First-principles data

GeO, atomically thin sheet
functional: HSE06@PBE
electron affinity χ: 2.6 eV

GeSb2Te4, sheet, +2% uniaxial strain along a shortest lattice vector
functional: RPBE
electron affinity χ: 3.9 eV

ZnGeBr6, sheet
functional: GGA-PBEsol
electron affinity χ: 5.3 eV

PbSb2Te4, sheet
functional: vdW-DF
electron affinity χ: 4.4 eV